formula & space group & experiment & theory & remark & TO phonon wavenumber at the Brillouin zone centre [cm^-1] \\
\hline
manganese(II) tungstate & No. 13 & - & r²SCAN+U & the highest polar mode's & 850 \\
alpha-MoO3 & Pnma & - & PBE+D3 & D3 may have made this false; the highest polar mode's & 1025 \\
perovskite rubidium cobalt fluoride & - & - & optB86b-vdW & the highest polar mode's & 369 \\
rock-salt NaBr & Fm-3m & zone-centre TO phonon = 134 cm⁻¹ (infrared reflectivity oscillator fit) & r²SCAN0 & - & 138 \\
titanium mononitride & - & - & PET-OMat, harmonic, on a structure that the potential relaxed and DFT didn't & - & 487 \\
barium orthovanadate & No. 166 & - & r²SCAN+D3 & the highest polar mode's & 876 \\
double perovskite Ba2MgWO6 & Fm-3m & - & GGA-PBEsol & the highest polar mode's & 596 \\
tetragonal strontium molybdate & - & - & r²SCANh & the highest polar mode's & 822 \\
lanthanum vanadate & No. 14 & - & PBE+U & the highest polar mode's & 849 \\
zinc telluride & - & zone-centre TO phonon = 179 cm⁻¹ & MS2 & - & 177 \\
CuCrO2 & R-3m & - & PBE0 & the highest polar mode's & 694 \\
cadmium(II) chloride & No. 166 & - & HSE06+D3 & the highest polar mode's & 205 \\
rock-salt silver(I) bromide & - & zone-centre TO phonon = 79.5 cm⁻¹ (290 K) & optB88-vdW & - & 83.4 \\
CsCl-type thallium(I) chloride & - & zone-centre TO phonon = 63.7 cm⁻¹ (CsCl type) & B3LYP & negative for an imaginary frequency, so the structure is unstable in this method & -30.3 \\
calcite-type FeBO3 & R-3c & - & revPBE+D3 & D3 may have made this false; the highest polar mode's & 1159 \\
cadmium telluride & - & zone-centre TO phonon = 140 cm⁻¹ (single crystal, 293 K, polished on pitch, infrared reflectivity) & r²SCAN & - & 136 \\
scandium chromium oxide (Sc₃CrO₆) & No. 148 & - & DFT-LDA & the highest polar mode's & 633 \\
gallium(III) nitride & - & zone-centre TO phonon = 531.8 cm⁻¹ (wurtzite, A1, unstrained) & r²SCAN & the highest polar mode's & 556 \\
cubic barium fluoride & No. 225 & zone-centre TO phonon = 184 cm⁻¹ (infrared absorption) & r²SCAN & - & 185 \\
BiCu3S3 & P212121 & - & HSEsol & the highest polar mode's & 358 \\
B1 potassium bromide & - & zone-centre TO phonon = 116 cm⁻¹ (single crystal) & DFT-LDA & - & 130 \\
rock-salt barium monoxide & No. 225 & zone-centre TO phonon = 132 cm⁻¹ (cubic) & PET-MAD, harmonic, on a structure that the potential relaxed and DFT didn't & - & 121 \\
magnesia & - & zone-centre TO phonon = 398 cm⁻¹ (300 K, absorption spectra) & r²SCAN+rVV10 & - & 406 \\
alpha-cesium chloride & - & zone-centre TO phonon = 101 cm⁻¹ (table mostly at 300 K) & RPBE & - & 48.3 \\
corundum-type Mg₄Ta₂O₉ & No. 165 & - & PBE0 & the highest polar mode's & 777 \\
Ca(OH)2 & P-3m1 & - & HSEsol & the highest polar mode's & 3843 \\
wakefieldite-(Nd) (neodymium vanadate) & - & - & r²SCAN+D3 & the highest polar mode's & 818 \\
zircon-type scandium orthophosphate & No. 141 & - & HSE06+D3 & the highest polar mode's & 1108 \\
chromium(III) oxide & No. 167 & - & PBEsol+U, on the crystal relaxed again in that & the highest polar mode's & 611 \\
lithium metagermanate & No. 36 & - & HSEsol & the highest polar mode's & 833 \\
cubic silicon pyrophosphate & No. 205 & - & HSE06+D3 & the highest polar mode's & 1247 \\
kyawthuite (bismuth antimonate) & - & - & HSEsol & the highest polar mode's & 733 \\